Simulation summary

[r2SCAN ΔSCF] copper(I) oxide (Pn-3m), N-Zn pair (N_O–Zn_Cu), charge 0, atom: Zn with 1 N at 1.83 Å and 1 O at 1.86 Å, part of the defect (remark: such values missed their lab check, which had only other elements): initial-state contribution to the Zn 2p core-level shift relative to substitutional Zn on the Cu site in charge state +1 = -0.68 eV